{"formula": "Ti4HfGe3", "sg": "I4/mcm", "xc": "DFT (PBEsol)", "theoretical band gap [eV]": 0.00}
{"formula": "Cu₂Al intermetallic", "sg": "I4₁/amd", "case": "(001)-oriented surface, thickness t = 16.7 Å", "xc": "DFT (PBEsol)", "work function [eV]": 4.60}
{"formula": "Hf₄AuC₂S", "sg": "P6̄m2", "case": "carbon-site boron, 1/8 substitution", "xc": "OFR2", "density of states within about 0.4 eV of the Fermi level [states/eV per atom]": 0.434}
{"formula": "Mo₄W₅Ir₃Pt₃Al₉", "sg": "P1", "xc": "PET-OMAD-S (machine-learned potential)", "shear modulus (Hill average) [GPa]": 81.53, "Young's modulus (Hill average) [GPa]": 217.5, "highest zone-centre vibration of the computed cell [cm⁻¹]": 496.5, "energy of mixing from Mo3IrPtAl3 and W3IrPtAl3 in the P3 structure [meV/atom]": -1.102, "Poisson's ratio (Hill average)": 0.334, "longitudinal speed of sound in a polycrystal [km/s]": 5.090}
{"formula": "Fe₂CoPd₃ intermetallic", "sg": "P4/mmm", "case": "(110)-oriented surface, thickness t = 5.6 Å", "xc": "vdW-DF-C09", "remark": "doubtful: it includes the strain energy of another functional's geometry", "surface energy [J/m²]": 2.50}
{"formula": "MoVTe₄ (molybdenum vanadium telluride)", "sg": "Cm", "case": "isolated sheet, 3 monolayers", "xc": "mBEEF", "density of states within about 0.2 eV of the Fermi level [states/eV per atom]": 0.465}
{"formula": "Zr₃CoNi₂Al₃ intermetallic", "sg": "P6̄2m", "case": "(101̄0)-oriented surface, thickness t = 11.7 Å", "xc": "DFT-LDA", "remark": "doubtful: it includes the strain energy of another functional's geometry", "surface energy [J/m²]": 2.32}
{"formula": "WMoRu4Ir2", "sg": "Amm2", "case": "neutral Mo-on-Ir antisite, 32-atom cell", "xc": "HSE06 hybrid DFT", "density of states within about 0.4 eV of the Fermi level [states/eV per atom]": 0.494}
{"formula": "Ta₃WMo₄ intermetallic", "sg": "P4/mmm", "case": "neutral tantalum vacancy defect (site 1 of 2), cell size N_atoms = 32", "xc": "r2SCAN meta-GGA", "density of states within about 0.4 eV of the Fermi level [states/eV per atom]": 0.640}
{"formula": "CeSnS₄ (cerium tin sulfide)", "sg": "P4/mmm", "xc": "SevenNet-0 (machine-learned potential)", "volume [Å³ per atom]": 23.0}
{"formula": "Ge₂Te₃S", "sg": "C2", "xc": "DFT (PBEsol)", "bulk modulus [GPa]": 20}
{"formula": "La2CoPtO6", "sg": "P21/c", "case": "neutral La vacancy, 40-atom cell", "xc": "r²SCANh", "theoretical widest gap near the Fermi level [eV]": 0.506, "theoretical gap between filled and empty levels [eV]": 0.506, "net spin moment of the cell [μB]": 15, "largest spin moment on one atom [μB]": 3.014}